First-principles data

According to r²SCAN+U, Sr2Co3O8 (P-1) has a paramagnetic Curie–Weiss temperature of -18 K.